DFT results

According to PW91, CHf<sub>2</sub>N (space group P4/mmm) (remark: doubtful: it includes the strain energy of another functional's geometry) has an energy of mixing from HfC and HfN in the Fm-3m structure of -68.98 meV/atom.

At the DFT-PBEsol level, C<sub>3</sub>Hf<sub>4</sub>N (space group Pm-3m) (remark: doubtful: it includes the strain energy of another functional's geometry) shows an energy of mixing from HfC and HfN in the Fm-3m structure of -53.28 meV/atom.